SnZrSe₂Te₂ (P3̄m1, #164), -3% equibiaxial strain in (0001)
functional: r2SCAN+D3(BJ)
near-Fermi-level density of states (DOS, window half-width ≈ 0.2 eV): 0.303 states/eV per atom
strain energy per atom: 18.90 meV per atom
average in-plane stress (tensile positive): -3.665 GPa

Co2ZrSi2 (I4/mmm), +1.5% biaxial strain in the (100) plane
functional: HSEsol
near-Fermi-level density of states (DOS, window half-width ≈ 0.2 eV): 0.295 states/eV per atom

Zn₄AuCdBa₂ (Pm, #6)
functional: rMS-RPBEl
near-Fermi-level density of states (DOS, window half-width ≈ 0.2 eV): 0.632 states/eV per atom

Ir3Ge (Fm-3m)
functional: PBEsol+SOC
near-Fermi-level density of states (DOS, window half-width ≈ 0.2 eV): 1.443 states/eV per atom

Ni₂PtCoSi₄ (Pm, #6), +2% uniaxial strain parallel to [100]
functional: MS2
near-Fermi-level density of states (DOS, window half-width ≈ 0.2 eV): 0.253 states/eV per atom

Ru5Al3 (Cmmm)
functional: PBEsol
remark: not the ground state
near-Fermi-level density of states (DOS, window half-width ≈ 0.2 eV): 0.811 states/eV per atom
spin polarization near EF: 15.07 %
largest on-site spin moment: 1.141 μB

Zr₃Hf₂N₄ (P3̄m1, #164)
functional: rSCAN
remark: doubtful
near-Fermi-level density of states (DOS, window half-width ≈ 0.2 eV): 0.387 states/eV per atom

1T-TaSe2 (P-3m1)
functional: HSE06
near-Fermi-level density of states (DOS, window half-width ≈ 0.2 eV): 0.413 states/eV per atom
avg. Fermi velocity vF: 6.581 10⁵ m/s

ZrSrSb (I4/mmm, #139)
functional: PBEsol
near-Fermi-level density of states (DOS, window half-width ≈ 0.2 eV): 0.922 states/eV per atom

Hf3ZrBi2P2 (P3m1)
functional: r2SCAN
near-Fermi-level density of states (DOS, window half-width ≈ 0.2 eV): 0.256 states/eV per atom
GH: 68.98 GPa
E_VRH: 173.2 GPa
elastic stiffness constant C11: 181.1 GPa
elastic stiffness constant C12: 74.01 GPa
elastic stiffness constant C13: 89.11 GPa

BiLa₃Se₂ (P3̄m1, #164), at 0.5 gigapascals
functional: LAK
near-Fermi-level density of states (DOS, window half-width ≈ 0.2 eV): 0.464 states/eV per atom

Al₂PtFe (P4/mmm, #123)
functional: PBEsol+SOC
near-Fermi-level density of states (DOS, window half-width ≈ 0.2 eV): 0.255 states/eV per atom

Y₂LaB₆ (R3̄m, #166), +3% equibiaxial strain in (0001)
functional: HSEsol
near-Fermi-level density of states (DOS, window half-width ≈ 0.2 eV): 0.327 states/eV per atom

CV₂ (P3̄m1, #164), uniaxial [0001] strain of +2.4%, laterally clamped
functional: LDA
near-Fermi-level density of states (DOS, window half-width ≈ 0.2 eV): 0.580 states/eV per atom
avg. Fermi velocity vF: 1.991 10⁵ m/s

Mo₃Ta₂ (C2/m, #12)
functional: PBEsol
near-Fermi-level density of states (DOS, window half-width ≈ 0.2 eV): 0.544 states/eV per atom

Sb₂Te₃ (R3̄m, #166), +0.75% equibiaxial strain in (101̄0)
functional: r2SCAN+D3(BJ)
near-Fermi-level density of states (DOS, window half-width ≈ 0.2 eV): 0.258 states/eV per atom
strain energy per atom: 0.369 meV per atom
average in-plane stress (tensile positive): 0.345 GPa